{"compound": "Nd₄Au₂O₉", "space_group": "Pbcn", "system": "treated as non-magnetic", "method": "r2SCAN", "formation energy [eV/atom]": -2.58}
{"compound": "Zn₂GaO₂N", "space_group": "P6₃mc", "method": "r2SCAN", "formation energy [eV/atom]": -1.31}